Q: What does r²SCAN with a full core hole give for an O atom (neighbours In at 2.01 Å (which has 5 O), In at 2.08 Å (5 O), In at 2.59 Å (6 O)) in reduced-density amorphous InGaZnO4 (ρ = 5.53 g cm⁻³) (melt-quench model no. 4, without defects, 1 eV smearing, energy calibration from the experimental ZnO peak position) (remark: such values missed their lab check; a learned potential made the glass)?
A: The oxygen K-edge photoabsorption onset (defined by σ reaching 0.25 Mb) is 530.42 eV, the centroid energy of the O K-edge absorption spectrum between 528 and 548 eV is 538.17 eV, the E_peak (O K-edge XAS, peak 1 of 4) is 532.2 eV, the O K-edge NEXAFS peak energy (2nd peak out of 4) is 535.1 eV, the O K-edge XAS peak energy E_peak (3rd of 4) is 539.1 eV and the E_peak (O K-edge XAS, peak 4 of 4) is 545.9 eV.